Calculated properties

[DFT (LDA)] NbRh4Al5 (P4/mmm), on the lattice of NbNi4Al5: D(E) averaged from about 0.2 eV below to about 0.2 eV above EF = 0.271 states/eV per atom
[DFT-r2SCAN] lanthanum rhodium fluoride LaRhF6 (R-3, rhombohedral) (remark: doubtful: it relaxed to a cell whose proportions differ from the given one's by over 8%): orientationally averaged effective hole mass (harmonic average) = 5.046 mₑ, GH = 10.82 GPa, Hill-averaged Young's modulus = 26.93 GPa, elastic stiffness constant C11 = 26.70 GPa, elastic stiffness constant C12 = 4.55 GPa
[DFT-HSE06] IrNiSn4 intermetallic (R-3m, rhombohedral): formation enthalpy = -0.28 eV per atom
[WC] NaIBr2 (P63/mmc, hexagonal): formation enthalpy = -0.97 eV per atom
[DFT-HSE06] YCoBN (P4/nmm, tetragonal): volume = 11.1 Å³/atom
[N12] Cs3AuI2 (I4/mmm): lowest optical phonon frequency at Γ (imaginary shown as negative) = 16.17 cm-1
[PBEsol on HSE06 bands+SOC] ordered In0.5Al0.5P (P3m1, trigonal), ε_[0001] = -2.25%, uniaxial: spherically averaged electron mobility μn (300 K) = 105.8 cm² V⁻¹ s⁻¹, longitudinal electron mobility (parallel to stress, 300 K) = 36.60 cm² V⁻¹ s⁻¹, average μe perpendicular to the stress direction at T = 300 K = 140.4 cm² V⁻¹ s⁻¹, hole mobility μh at 300 K (averaged over directions) = 139.6 cm² V⁻¹ s⁻¹, μp (∥ stress, 300 K) = 84.25 cm² V⁻¹ s⁻¹, μp (⊥ stress, avg., 300 K) = 167.2 cm² V⁻¹ s⁻¹; vs observed: In0.5Al0.5P (alloy, F-43m): electron mobility = 400 cm²/(V s) (1e+17 carriers per cm³, 300 K, n-type, Se-doped)
[HSE03] copper iron iodide Cu2FeI4 (I-42m, tetragonal): volume = 33.1 Å³/atom